Calculated properties

[PBEsol on HSE06 geometries] sinoite (disilicon dinitride oxide), defect pair of a boron atom occupying a silicon lattice site and an oxygen antisite on the nitrogen site (BSi–ON), charge +1, spin 1/2, about C1 symmetry, nucleus: O with 2 Si at 1.65 Å, part of the defect, 2.98 Å from the atom with the most spin: a_iso(¹⁷O) = 0.28 MHz, electron–nuclear dipolar coupling constant T for ¹⁷O (A∥ = A_iso + 2T) = -0.34 MHz, ¹⁷O quadrupole coupling constant = -4.51 MHz, N↑ − N↓ in the atom's Voronoi cell = 0.001 electrons
[PBEsol on HSE06 geometries] beta-Ga2O3 (space group C2/m), Tc atom occupying a Ga lattice site, charge +2, spin 1, on the Ga site with 6 O at a mean 2.00 Å, about C1 symmetry, nucleus: O with 2 Ga at 1.87 to 2.02 Å and 1 Tc at 1.95 Å, 1.95 Å from the atom with the most spin: a_iso(¹⁷O) = -3.41 MHz, electron–nuclear dipolar coupling constant T for ¹⁷O (A∥ = A_iso + 2T) = -7.24 MHz, ¹⁷O quadrupole coupling constant = 4.30 MHz, N↑ − N↓ in the atom's Voronoi cell = 0.155 electrons
[r2SCAN on HSE06 geometries] bixbyite indium(III) oxide, defect pair of an aluminum atom occupying an indium lattice site and a nitrogen atom occupying an oxygen lattice site (AlIn–NO), charge 0, spin 1/2, on the In site with 6 O at a mean 2.18 Å, about C1 symmetry, nucleus: O with 1 Al at 2.01 Å and 3 In at 2.21 to 2.26 Å, 2.68 Å from the atom with the most spin (remark: in a test radical the isotropic part was over 25% off the all-electron value): a_iso(¹⁷O) = -22.4 MHz, electron–nuclear dipolar coupling constant T for ¹⁷O (A∥ = A_iso + 2T) = -11.9 MHz
[r2SCAN on HSE06 geometries] HfZrO4 (HZO) (space group #7), defect pair of an aluminum atom occupying a zirconium lattice site and an aluminum atom occupying a zirconium lattice site (AlZr–AlZr), polar orthorhombic phase, Hf and Zr in alternate (001) planes, charge -1, spin 1/2, about C1 symmetry, nucleus: O with 1 Al at 1.86 Å, 1 Hf at 2.14 Å and 1 Zr at 2.29 Å, 2.85 Å from the atom with the most spin (remark: this charge is never the stable one; in a test radical the isotropic part was over 25% off the all-electron value): a_iso(¹⁷O) = -8.61 MHz, electron–nuclear dipolar coupling constant T for ¹⁷O (A∥ = A_iso + 2T) = -7.34 MHz
[PBEsol on HSE06 geometries] monoclinic HfO2 (space group P21/c), Lu on Hf's site, charge 0, spin 1/2, about C1 symmetry, nucleus: O with 3 Hf at 2.04 to 2.20 Å, 2.69 Å from the atom with the most spin (remark: a lower, rearranged state exists): a_iso(¹⁷O) = -6.66 MHz, electron–nuclear dipolar coupling constant T for ¹⁷O (A∥ = A_iso + 2T) = -12.4 MHz, ¹⁷O quadrupole coupling constant = -1.52 MHz, N↑ − N↓ in the atom's Voronoi cell = 0.079 electrons
[r2SCAN on HSE06 geometries] monoclinic ZrO2 (space group P21/c), Sn on Zr's site, charge -1, spin 1/2, about C1 symmetry, nucleus: O with 3 Zr at 2.13 to 2.21 Å and 1 Sn at 2.32 Å, 2.32 Å from the atom with the most spin (remark: this charge is never the stable one; in a test radical the isotropic part was over 25% off the all-electron value): a_iso(¹⁷O) = -97.9 MHz, electron–nuclear dipolar coupling constant T for ¹⁷O (A∥ = A_iso + 2T) = -10.7 MHz
[r2SCAN on HSE06 geometries] alpha-quartz silicon dioxide, defect pair of a zirconium atom occupying a silicon lattice site and copper at an interstitial site (Zr_Si–Cu_i), charge +2, spin 1/2, about C1 symmetry, nucleus: O with 1 Si at 1.65 Å, 1 Zr at 2.03 Å and 1 Cu at 2.05 Å, 2.05 Å from the atom with the most spin (remark: in a test radical the isotropic part was over 25% off the all-electron value): a_iso(¹⁷O) = -41.8 MHz, electron–nuclear dipolar coupling constant T for ¹⁷O (A∥ = A_iso + 2T) = -13.7 MHz
[PBEsol on HSE06 geometries] α-aluminum oxide, cobalt at an interstitial site (Co_i), charge 0, spin 1/2, about C1 symmetry, nucleus: O with 4 Al at 1.89 to 2.00 Å, 2.37 Å from the atom with the most spin (remark: this charge is never the stable one): a_iso(¹⁷O) = -27.1 MHz, electron–nuclear dipolar coupling constant T for ¹⁷O (A∥ = A_iso + 2T) = -4.61 MHz, ¹⁷O quadrupole coupling constant = 1.43 MHz, N↑ − N↓ in the atom's Voronoi cell = 0.028 electrons